DFT results

Task: estimate the SCAN result for RbCuO (I4/mmm) (started as I4/m) (remark: doubtful: it includes the strain energy of another functional's geometry).
Answer: formation energy -1.10 eV per atom

Task: estimate the LDA result for orthorhombic In₂AlN₂As (Imm2, orthorhombic) (remark: without LO-TO splitting).
Answer: highest zone-center phonon frequency 669 cm⁻¹